First-principles data

At the DFT-r2SCAN level, Sc<sub>7</sub>C<sub>2</sub>Cl<sub>10</sub> (C2/m, monoclinic) shows an E<sub>f</sub> of -2.06 eV atom⁻¹.
At the DFT-r2SCAN level, Ba2Zn3Si (Cm) shows an E<sub>f</sub> of -0.31 eV atom⁻¹.